Computed values

r2SCAN run on orthorhombic Nb3MoCo2 (Fmm2) finished: volume = 15.0 Å³/atom
r2SCAN+rVV10 run on monoclinic Y6SnP2Te3 (C2/m), 119Sn Mössbauer effect finished: isomer shift against CaSnO3 or SnO2 (Sn) = 1.90 mm/s, quadrupole splitting (Sn) = -0.12 mm/s, field gradient Vzz (Sn) = 1.27 ×10²¹ V/m², field gradient's asymmetry (Sn) = 0.86